[rev-vdW-DF2] Co(CH3N(CH2)CH2CH2N(CH3)CH3) adsorbed on Al/Co-terminated CoAl(110) precovered with 5.5 AlCl per nm², A = 0.91 nm² (remark: an adsorbed state may be short-lived): minimum adsorbate–surface Co–Al distance = 2.52 Å, minimum adsorbate–surface C–Co distance = 2.01 Å, minimum adsorbate–surface H–Co distance = 1.72 Å, longest cobalt-nitrogen bond length in the adsorbate = 2.20 Å, longest carbon-nitrogen bond length in the adsorbate = 1.50 Å, d(C–H) in the adsorbate = 1.15 Å